(0 1 0) triclinic Ni2Cu13 surface (space group P-1), d_slab = 10.7 Å
functional: DFT (PBEsol)
theoretical energy gap: 0.00 eV

Pd2AsTe (space group P21/c), (010) surface, 16.1 Å film
functional: DFT (PBEsol)
electron work function: 4.92 eV

tetragonal MgHg2Zn2Te5 (space group I-4m2)
functional: DFT (r2SCAN)
theoretical energy gap: 0.73 eV

Zr8Cu (space group I4/mmm), (100) surface, 14.2 Å film
functional: DFT (r2SCAN)
DOS within ~0.2 eV of EF: 1.180 states/eV per atom

ZrTiO4 (space group P21), (001) surface, 5.1 Å film
functional: SCAN
remark: doubtful: it includes the strain energy of another functional's geometry
surface energy γ: 2.48 J m⁻²

Zr2VN2 (space group C2/m), (110) surface, 4.1 Å film
functional: hybrid DFT (HSE06)
remark: doubtful: it includes the strain energy of another functional's geometry
surface energy γ: 2.49 J m⁻²

211 MAX phase Nb2AlC, As-on-Nb substitution, 1 out of 16
functional: r2SCAN+D3(BJ)-ATM+SOC
DOS within ~0.4 eV of EF: 0.370 states/eV per atom

VO (space group P4/nmm), neutral H interstitial, 32-atom cell, O-rich
functional: hybrid DFT (HSE06)
remark: doubtful: it includes the strain energy of another functional's geometry
energy of formation: -2.94 eV

(1 0 0) monoclinic Au8InSn2 surface (space group C2/m), d_slab = 7.4 Å
functional: DFT (r2SCAN)
remark: doubtful: it includes the strain energy of another functional's geometry
surface energy γ: 0.42 J m⁻²

orthorhombic Ti2AgAl3 (space group Cmmm)
functional: DFT (LDA)
theoretical energy gap: 0.00 eV

Lu4Te2SeS (space group P2/m)
functional: PET-OMAD-S (machine-learned potential)
mean atomic volume: 23.6 Å3/atom

L12 Ni3Fe (space group Pm-3m), In substituting for Ni, 16.7% In
functional: PBEsol+DMFT
largest long-lived d-shell local moment in the paramagnetic state: 2.481 μB
largest instantaneous d-shell moment m_inst: 2.692 μB